Simulation summary

transition-state theory on r²SCAN+rVV10 predicts that HfCl4 adsorbed on a full inhibitor layer of butyl(dimethylamino)dimethylsilane (bound by SiMe2(nBu)(NMe2) + H* → SiC6H15* + C2H7N; 2.1 per nm²), less one molecule per cell, on amorphous SiO₂ with 4.1 OH per 100 Å² of surface (1.45 nm² cell, gas at 10 Pa) (remark: not checked against measurements; one patch of a glass that a learned potential made; the slab has a lower form; with estimated vibrations) has a log10 of the equilibrium fractional coverage by the intact molecule, ignoring reactions (250 °C) of -4.6.